Calculated properties

At the HISS level, cubic Ta3Hg (Pm-3n, no. 223) shows a lowest optical phonon at the zone centre (negative if imaginary) of 56.28 cm⁻¹. According to MACE-MPA-0 (machine-learned potential), Ti6Ga2O (Fm-3m) has a lowest optical phonon at the zone centre (negative if imaginary) of 100.1 cm⁻¹. According to HSE06, hexagonal TiBiS2 (P-6m2, no. 187) (constrained to the TiBiSe2 lattice) has a lowest optical phonon at the zone centre (negative if imaginary) of -69.78 cm⁻¹. According to SevenNet-0 (machine-learned potential), Ca2Pd3Si (R-3m) has a lowest optical phonon at the zone centre (negative if imaginary) of 68.16 cm⁻¹.